Simulation summary

compound & symmetry & system & theory & result \\
\hline
HgGa$_{4}$Sb$_{4}$Te & R3m, No. 160 & temperature: 300, mass of: Hg, mass: 112.4 & Boltzmann equation in r2SCAN, with Hg's mass set to 112.4 & mean lattice thermal conductivity at 300 K by the Boltzmann equation in r2SCAN, with one element's mass changed 4.11 W/(m K); lattice thermal conductivity in its best direction at 300 K by the Boltzmann equation in r2SCAN, with one element's mass changed 5.29 W/(m K); lattice thermal conductivity in its worst direction at 300 K by the Boltzmann equation in r2SCAN, with one element's mass changed 1.77 W/(m K); ratio of the best direction's lattice thermal conductivity to the worst's at 300 K by the Boltzmann equation in r2SCAN, with one element's mass changed 2.99; mean lattice thermal conductivity with one isotope of each element at 300 K by the Boltzmann equation in r2SCAN, with one element's mass changed 4.17 W/(m K); mean width of the phonons, as a share of their frequency, at 300 K by the Boltzmann equation in r2SCAN, with one element's mass changed 1.96 % \\
YHg intermetallic & Pm$\bar{3}$m, No. 221 & - & revTPSS & net moment 0.00 μB/atom \\
MgB$_{4}$ (magnesium boride) & Pnma, No. 62 & - & r2SCAN+rVV10, Reuss's bound at 300 K & Reuss bulk modulus at 300 K by r2SCAN 156.1 GPa \\
shandite-type Ni$_{3}$Sn$_{2}$S$_{2}$ & R$\bar{3}$m, No. 166 & - & r2SCAN & energy of formation -0.39 eV/atom \\